{"formula": "MnFe2Cd", "sg": "P4/mmm", "xc": "PET-OMat-S (machine-learned potential)", "volume [Å3/atom]": 14.2}
{"formula": "RbK2Cu3P2", "sg": "R-3m, No. 166", "xc": "hybrid DFT (HSE06)", "volume [Å3/atom]": 24.5}
{"formula": "Hf5Pd2", "sg": "I4/mmm", "xc": "PET-OMat-S (machine-learned potential)", "volume [Å3/atom]": 20.3}
{"formula": "YbPd2Pt", "sg": "P4/mmm", "xc": "r²SCAN+D3(BJ)-ATM", "volume [Å3/atom]": 16.8}
{"formula": "FeRh2Al3", "sg": "P4/mmm, No. 123", "xc": "DFT (r2SCAN)", "volume [Å3/atom]": 12.6}
{"formula": "MoMnFeZn", "sg": "F-43m", "case": "-1.5% biaxial strain in the (001) plane", "xc": "MS2", "remark": "doubtful", "volume [Å3/atom]": 13.3}
{"formula": "Rh5Ge", "sg": "C2/m, No. 12", "case": "at 3 GPa", "xc": "DFT (r2SCAN)", "volume [Å3/atom]": 13.7}
{"formula": "Y4AgZn", "sg": "P4/mmm, No. 123", "xc": "SCAN", "volume [Å3/atom]": 26.8}
{"formula": "Ge5Si7C4", "sg": "Pm, No. 6", "case": "at 10 GPa", "xc": "GFN1-xTB (tight binding)", "volume [Å3/atom]": 15.5}
{"formula": "In5Ga3Te4Se4", "sg": "P3m1, No. 156", "case": "-1.5% biaxial strain in the (0001) plane", "xc": "MACE-MPA-0+D3(BJ) (machine-learned potential)", "volume [Å3/atom]": 29.9}
{"formula": "Zr3NbAl2C2", "sg": "P3m1", "xc": "WC", "volume [Å3/atom]": 16.3}
{"formula": "Mo2RuTe4", "sg": "P-1, No. 2", "xc": "DFT (r2SCAN)", "volume [Å3/atom]": 25.9}
{"formula": "Ru6Al5Si", "sg": "Cmmm, No. 65", "xc": "SevenNet-l3i5 (machine-learned potential)", "volume [Å3/atom]": 13.4}
{"formula": "Ni6AlSe2", "sg": "I4mm, No. 107", "xc": "DFT (r2SCAN)", "volume [Å3/atom]": 13.0}
{"formula": "CaAu5Ga2", "sg": "Immm, No. 71", "xc": "DFT-PBEsol", "volume [Å3/atom]": 18.9}
{"formula": "Ta4Pd", "sg": "I4/m, No. 87", "xc": "DFT (r2SCAN)", "volume [Å3/atom]": 17.4}